Calculated properties

r2SCAN+rVV10 run on Ti3SiO8 (Cm), neutral oxygen vacancy (site 3 of 8), simulation box of 36 atoms finished: net spin magnetisation per cell = 2 Bohr magnetons, max. atomic spin moment m_s = 0.566 Bohr magnetons